Simulation summary

additional H atom in a-W36Si14N50, gas-phase H2 in equilibrium with the half-filled most stable site, ideal-gas approximation, mean over simulation cells
functional: r2SCAN
remark: not checked against measurements; a site's energy may be too low, if the glass itself settled; a learned potential made the glass
lg(p_gas/bar) at 25 °C: -8.1
lg(p_gas/bar) at 100 °C: -5.1
lg(p_gas/bar) at 400 °C: 0.3

additional Ar atom in a-WN, mean over cells, most stable site half filled in equilibrium with ideal Ar gas
functional: PBEsol on rescaled r²SCAN geometries
remark: not checked against measurements; a most stable site has a host atom moved to another place, and a lower one may have been missed; a learned potential made the glass
lg(p_gas/bar) at 25 °C: 66.7
lg(p_gas/bar) at 100 °C: 54.6
lg(p_gas/bar) at 400 °C: 33.2

additional Cl atom in a-TiN, gas-phase Cl2 in equilibrium with the half-filled most stable site, ideal-gas approximation, mean over simulation cells
functional: PBEsol on rescaled r²SCAN geometries
remark: not checked against measurements; the glass itself settled at a site, which makes this unsure; a most stable site has a host atom moved to another place, and a lower one may have been missed; a site's energy may be too low, if the glass itself settled; a learned potential made the glass
lg(p_gas/bar) at 25 °C: -54.3
lg(p_gas/bar) at 100 °C: -41.5
lg(p_gas/bar) at 400 °C: -18.9

additional Cl atom in a-Ta50Si20N30, gas-phase Cl2 in equilibrium with the half-filled most stable site, ideal-gas approximation, mean over simulation cells
functional: r2SCAN
remark: not checked against measurements; a site's energy may be too low, if the glass itself settled; a most stable site has a host atom moved to another place, and a lower one may have been missed; the glass itself settled at a site, which makes this unsure; a learned potential made the glass
lg(p_gas/bar) at 25 °C: 4.0
lg(p_gas/bar) at 100 °C: 5.1
lg(p_gas/bar) at 400 °C: 6.9

an extra O atom in amorphous W2N, mean over cells, most stable site half filled in equilibrium with ideal triplet O2 gas
functional: RPBE on rescaled r²SCAN geometries
remark: not checked against measurements; a site's energy may be too low, if the glass itself settled; a cell of the glass isn't fully settled; a most stable site has a host atom moved to another place, and a lower one may have been missed; the glass itself settled at a site, which makes this unsure; a learned potential made the glass
lg(p_gas/bar) at 25 °C: -85.4
lg(p_gas/bar) at 100 °C: -66.3
lg(p_gas/bar) at 400 °C: -32.7

additional F atom in a-Ta2N, gas-phase F2 in equilibrium with the half-filled most stable site, ideal-gas approximation, mean over simulation cells
functional: r2SCAN
remark: not checked against measurements; a cell of the glass isn't fully settled; a most stable site has a host atom moved to another place, and a lower one may have been missed; a site's energy may be too low, if the glass itself settled; a learned potential made the glass
lg(p_gas/bar) at 25 °C: -126.0
lg(p_gas/bar) at 100 °C: -98.9
lg(p_gas/bar) at 400 °C: -51.2

additional O atom in a-MoN, over-cell mean, most stable site occupation 0.5 in equilibrium with triplet O2 treated as an ideal gas
functional: PBEsol on rescaled r²SCAN geometries
remark: not checked against measurements; a most stable site has a host atom moved to another place, and a lower one may have been missed; a learned potential made the glass
lg(p_gas/bar) at 25 °C: -94.9